| formula | case | method | remark | result |
|---|---|---|---|---|
| β-trisilicon tetranitride | C-H pair (C_N–H_i), charge-state-specific ground-state geometry | HSE06 | the pair may not be bound; its two charges lie on unlike sites or axes; a charge isn't stable at this strain; not checked against measurements | transition level above the valence band top at -2% biaxial strain in the (001) plane (+2/0) -0.120 eV |
| gallium mononitride | interstitial Ga, charge-state-specific ground-state geometry | HSE06 | a charge isn't stable at this strain; not checked against measurements | transition level above the valence band top at -2% biaxial strain in the (001) plane (+3/+2) 1.780 eV |